Calculated properties

bare wurtzite ZnO(10-10), ordered monolayer of the phosphonic acid C11H25O4P (R-PO(OH)2 → RPO3H* + H*, R = 11-hydroxyundecyl, H* on a surface anion), 2.98 molecules per nm², 1 per cell by rev-vdW-DF2 (remark: this kind of calculation missed its lab check; such changes were mostly too negative) -> work function change upon coating (vacuum level shift, no band bending) -1.27 eV
uncovered (110) surface of GeO2 with the rutile structure, ordered monolayer of the thiol C6H6S (R-SH → RS* + H*, R = phenyl, H* on a surface anion), 2.8 molecules per square nanometre, with 1 in the computational cell by BEEF-vdW on rev-vdW-DF2 geometries (remark: this kind of calculation missed its lab check; sensitive to the slab's thickness; such changes were mostly too negative) -> work function change upon coating (vacuum level shift, no band bending) -1.62 eV
pristine Rh(111), ordered monolayer of the amine C6H7N (R-NH2 → RNH2*, R = phenyl), 4.6 molecules per square nanometre, with 2 in the computational cell by BEEF-vdW on rev-vdW-DF2 geometries (remark: this kind of calculation missed its lab check; such changes were mostly too negative; not every molecule is bonded to the surface) -> ΔΦ -1.76 eV
pristine Ni(111), ordered monolayer of the thiol C12H10S (R-SH → RS* + ½ H2, R = biphenyl-4-yl), 3.21 molecules per square nanometre, with 1 in the computational cell by rev-vdW-DF2 (remark: this kind of calculation missed its lab check; such changes were mostly too negative) -> ΔΦ -1.41 eV